perovskite-type BaZrO₃ with 1 Ca on the Zr sublattice and 1 vacancy on the O sublattice per 8 formula units, lowest arrangement found, stress-free, space group Pm | r²SCAN+rVV10 (remark: not checked against measurements) | largest displacement of O from its ideal site: 0.40 Å